Simulation summary

With MPB, on r2SCAN with the gap of HSE06, we obtain for CaBeTi2O6 in #26 a min. wavelength for anomalous dispersion (negative β_2) in a waveguide of 643 nm.